Q: What does HSE06 give for Mo on Al's site in α-Al2O3 (R-3c) (charge +2, spin 1/2, about C1 symmetry, nucleus: O with 3 Al at 1.89 to 2.07 Å and 1 Mo at 2.02 Å, 2.02 Å from the atom with the most spin)?
A: The principal ¹⁷O hyperfine value (smallest in size) is 2.06 MHz, the principal ¹⁷O hyperfine value (middle in size) is 3.02 MHz, the principal ¹⁷O hyperfine value (largest in size) is -16.5 MHz and the core-polarization part of the isotropic ¹⁷O hyperfine coupling is 3.69 MHz.

Task: estimate the HSE06 result for N on O's site next to Y on Zr's site in monoclinic ZrO2 (P21/c) (charge -1, spin 1/2, on the O site with 4 Zr at a mean 2.21 Å, about C1 symmetry, nucleus: O with 3 Zr at 2.05 to 2.17 Å, 2.85 Å from the atom with the most spin) (remark: this charge is never the stable one).
Answer: principal ¹⁷O hyperfine value (smallest in size) -1.97 MHz, principal ¹⁷O hyperfine value (middle in size) -2.08 MHz, principal ¹⁷O hyperfine value (largest in size) -16.6 MHz and core-polarization part of the isotropic ¹⁷O hyperfine coupling 3.87 MHz

Task: estimate the HSE06 result for Si on the Hf site complexed with Sc on the Hf site (SiHf–ScHf) in monoclinic HfO<sub>2</sub> (charge -2, spin 1/2, about C1 symmetry, nucleus: O with 1 Si at 1.68 Å and 2 Hf at 2.11 to 2.19 Å, 1.68 Å from the atom with the most spin).
Answer: principal ¹⁷O hyperfine value (smallest in size) -56.6 MHz, principal ¹⁷O hyperfine value (middle in size) -58.0 MHz, principal ¹⁷O hyperfine value (largest in size) -82.7 MHz and core-polarization part of the isotropic ¹⁷O hyperfine coupling 5.29 MHz

Task: estimate the HSE06 result for a H interstitial defect complexed with Y on the Zr site (H<sub>i</sub>–Y<sub>Zr</sub>) in zircon-type ZrSiO<sub>4</sub> (charge -1, spin 1/2, about C1 symmetry, nucleus: O with 1 H at 0.98 Å, 1 Si at 1.68 Å, 1 Zr at 2.33 Å and 1 Y at 2.50 Å, 2.33 Å from the atom with the most spin) (remark: this charge is never the stable one).
Answer: principal ¹⁷O hyperfine value (smallest in size) 4.08 MHz, principal ¹⁷O hyperfine value (middle in size) 6.62 MHz, principal ¹⁷O hyperfine value (largest in size) 6.83 MHz and core-polarization part of the isotropic ¹⁷O hyperfine coupling -0.08 MHz